Simulation summary

We ran r2SCAN on the hcp Ru(10$\bar{1}$0)/6.9 F atoms per nm²/hcp Ru(10$\bar{1}$0) junction (listed from the bottom up, close-packed rows parallel) (remark: an idealized interface; a lower structure may exist) and found that its mean Bader partial charge of F in the interlayer is -0.67 e and its minimum F-Ru distance is 2.06 angstrom.
When the C54 TiSi2(001) / 11.9 F atoms per nm² / C54 TiSi2(001) junction (listed from the bottom up, close-packed rows parallel, with a the shortest axis and c the longest) is calculated with r2SCAN (remark: an idealized interface; a lower structure may exist), the mean Bader partial charge of F in the interlayer is -0.84 e, the minimum F-Si distance is 1.62 angstrom and the minimum F-Ti distance is 1.99 angstrom.
When the F-decorated bcc Mo(110)/fcc Cu(111) interface (7.8 F atoms per nm²) (listed from the bottom up, matched at 11:14 surface cells, strained by up to 1.7%, each crystal's close-packed rows turned from the last one's by 4°) is calculated with r2SCAN (remark: an idealized interface), the mean Bader partial charge of F in the interlayer is -0.73 e, the minimum F-Cu distance is 2.21 angstrom and the minimum F-Mo distance is 2.08 angstrom.
When the Ir-Ir contact between fcc (001) faces with interfacial F at 6.8 at/nm² (listed from the bottom up, close-packed rows parallel) is calculated with r2SCAN (remark: an idealized interface; a lower structure may exist), the mean Bader partial charge of F in the interlayer is -0.59 e and the minimum F-Ir distance is 1.99 angstrom.
When the F-decorated bcc W(110)/fcc Cu(111) interface (7 F atoms per nm²) (listed from the bottom up, matched at 14:18 surface cells, strained by up to 1.3%, each crystal's close-packed rows turned from the last one's by 6°) is calculated with r2SCAN (remark: an idealized interface; a lower structure may exist), the mean Bader partial charge of F in the interlayer is -0.71 e, the minimum F-Cu distance is 1.98 angstrom and the minimum F-W distance is 1.91 angstrom.
When the CsCl-type RhAl(110) / F (8 atoms/nm²) / CsCl-type RhAl(110) stack (listed from the bottom up, close-packed rows parallel) is calculated with r2SCAN (remark: an idealized interface; a lower structure may exist), the mean Bader partial charge of F in the interlayer is -0.95 e, the minimum F-Al distance is 1.75 angstrom and the minimum F-Rh distance is 2.23 angstrom.
We ran r2SCAN on the CsCl-type IrAl(110) / F (7.9 atoms/nm²) / CsCl-type IrAl(110) stack (listed from the bottom up, close-packed rows parallel) (remark: an idealized interface; a lower structure may exist) and found that its mean Bader partial charge of F in the interlayer is -0.98 e, its minimum F-Al distance is 1.81 angstrom and its minimum F-Ir distance is 3.00 angstrom.
When the Si-terminated fluorite CoSi2(111) / 3.3 F atoms per nm² / Si-terminated fluorite CoSi2(111) junction (listed from the bottom up, close-packed rows parallel, the two leads aligned) is calculated with r2SCAN (remark: an idealized interface), the mean Bader partial charge of F in the interlayer is -0.98 e, the minimum F-Si distance is 1.76 angstrom and the minimum F-Co distance is 2.77 angstrom.